Calculated properties

- PtSeO3 (space group P21/m), electron transport: r2SCAN with spin–orbit coupling thermopower S with 1e+18 carriers/cm³ at 600 K -743 μV K⁻¹, thermopower S with 1e+19 carriers/cm³ at 600 K -545 μV K⁻¹, thermopower S with 1e+20 carriers/cm³ at 600 K -348 μV K⁻¹, thermopower S with 1e+21 carriers/cm³ at 600 K -165 μV K⁻¹
- CdCu2GeSeS3 (space group Cm), electron transport: HSE06 with spin–orbit coupling thermopower S with 1e+18 carriers/cm³ at 600 K -354 μV K⁻¹, thermopower S with 1e+19 carriers/cm³ at 600 K -172 μV K⁻¹, thermopower S with 1e+20 carriers/cm³ at 600 K -62 μV K⁻¹